Calculated properties

Calculations on NbAgS<sub>2</sub> (P6<sub>3</sub>/mmc) with r2SCAN+rVV10 yield a bulk modulus B of 103 GPa. Calculations on RuZnO<sub>4</sub> (P2/c) with r2SCAN with the gap of HSE06, with independent particles yield a k (film, λ = 365 nm) of 1.90 and a film refractive index at 365 nm of 2.68.